Simulation summary

MFM capacitor at V = 0 (film: Pca21 Hf0.5Zr0.5O2 (001), both electrodes: TiN (111) with Ti termination), 8 cation layers thick, ordered alloy, rock-salt TiN strained to match the film, abrupt interfaces, single domain, polarization referenced to cubic fluorite, 1/2 extra H per outermost cation at the top interface, polarization pointing away from that interface; LDA on r2SCAN+rVV10 geometries (remark: not checked against measurements; the film became distorted at an interface; the reference film became distorted at an interface); shift of the top interface's electron barrier from the stoichiometric interface's: 0.08 eV